compound, symmetry, case, method, remark, result
Mg2ZnN2, C2/m, "(100) surface, 9.3 Å film", rev-vdW-DF2, doubtful: it includes the strain energy of another functional's geometry, surface energy γ 1.16 J/m^2
SnSi6C4Ge3, "P1, #1", "In_Si defect (site 1 of 6), 1 of 18 replaced", LDA, doubtful: it includes the strain energy of another functional's geometry, ΔE_sub -0.84 eV
PdMg5, "P4/mmm, #123", "neutral V_Mg defect (site 2 of 3), Pd-rich case, periodic cell with 24 atoms", r²SCAN, -, E_f 1.40 eV
Nb7Mo, P4/mmm, "neutral Nb vacancy (site 2 of 4), 32-atom cell, Nb-rich", HSE06, doubtful: it includes the strain energy of another functional's geometry, E_f 3.24 eV
Al6Cu2Mo3Nb, "P3m1, #156", -, r²SCAN, -, volume 14.2 Å³ per atom
(10-10)-oriented Al3Ga2PtSc3 surface, "P-62m, #189", film thickness 17.3 Å, r²SCAN, -, surface energy γ 1.74 J/m^2
Cd2Cu2Ba2S5, "C2/m, #12", -, PBEsol, -, aggregate shear-wave velocity VS 2.110 km s⁻¹; Debye characteristic temperature from elastic data 249.5 K
zinc blende GaN, "F-43m, #216", "W_Ga defect, 1 of 16 replaced", PBEsol, "doubtful: the moment doesn't fit the electron count, so bands are partly filled on this k-mesh", net magnetic moment of the simulation cell (spin only) 2.312 μB; maximum atom-resolved spin moment 0.950 μB
(100)-oriented PtNa2S2 surface, "Immm, #71", film thickness 10.6 Å, rSCAN, doubtful, work function φ 4.39 eV
SnZnAu2Sr, "I-4m2, #119", "neutral Sn_Au defect, 25-atom supercell, elemental reference states", r2SCAN+SOC, doubtful: it includes the strain energy of another functional's geometry, E_f 0.42 eV
ScY5N6, "C2/m, #12", "In_Y defect (site 3 of 3), 1 of 15 replaced", PBEsol, -, ΔE_sub 4.07 eV
IrSc3O, "R-3c, #167", -, PBEsol, -, "c33 225.7 GPa; c44 41.09 GPa; isotropic Poisson ratio (VRH) 0.332; speed of sound (longitudinal, polycrystalline) 5.292 km s⁻¹; aggregate shear-wave velocity VS 2.655 km s⁻¹; Debye characteristic temperature from elastic data 354.2 K"
3R-InCuO2, -, "Sb_In defect, 1 of 7 replaced", PBEsol, -, calculated widest DOS gap near the Fermi level EF 1.157 eV; calculated gap between the highest occupied and lowest unoccupied levels 1.157 eV
(100)-oriented Be4B surface, "P4/nmm, #129", film thickness 10.0 Å, BEEF-vdW, -, work function φ 4.99 eV
(001)-oriented AlNi8 surface, "I4/mmm, #139", film thickness 3.5 Å, PBEsol+SOC, -, net magnetic moment μ 0.46 μ_B/atom
Zn3AuPd5Mg3, "Imm2, #44", -, optB88-vdW, -, electronic DOS in a window of about ±0.4 eV centered on the Fermi energy 0.260 states/eV per atom
(11-20)-oriented GaNiPtSc surface, "P63mc, #186", film thickness 10.4 Å, HSE06, -, calculated band-gap energy 0.00 eV
Hf5S4Se4Te2, Cm, "Bi substituting for Se (site 3 of 4), 1 in 8", r2SCAN+D3(BJ), -, lattice parameter a 32.58 Å; lattice constant b 3.743 Å; cell parameter along the c axis 6.350 Å; ⟨d⟩ from the doped site to its 3 NNs 2.969 Å; volumetric strain based on volume per atom 0.297 %
AlHg2CuS4, "I-4, #82", "Bi_Hg defect (site 2 of 2), 1 of 10 replaced", HSE06, -, calculated widest DOS gap near the Fermi level EF 1.581 eV; calculated gap between the highest occupied and lowest unoccupied levels 0.000 eV
Hf2MgC, "R-3m, #166", "N_C defect, 1 of 13 replaced", HSE06, -, electronic DOS in a window of about ±0.4 eV centered on the Fermi energy 0.351 states/eV per atom
CdHg2Zn2Se5, I-4m2, -, HSE06, -, volume 26.7 Å³ per atom
(100)-oriented AlGaMn4 surface, "Cmmm, #65", film thickness 3.9 Å, HSE06, -, electronic DOS in a window of about ±0.2 eV centered on the Fermi energy 0.397 states/eV per atom; spin polarization around the Fermi energy -23.90 %; maximum atom-resolved spin moment 3.892 μB
VNb2TaN4, "P-6m2, #187", -, r²SCAN, doubtful: it includes the strain energy of another functional's geometry, enthalpy of formation -1.33 eV atom⁻¹
PtNi, -, "slab cut parallel to the (001) plane, with a thickness of about 8 Å", LDA, -, net magnetic moment μ 0.45 μ_B/atom